| Formula | Symmetry | Theory | N(E) within ~0.2 eV of E$_F$ [states/eV per atom] |
|---|---|---|---|
| Al2B6Cu | #166 | DFT (LDA) | 0.163 |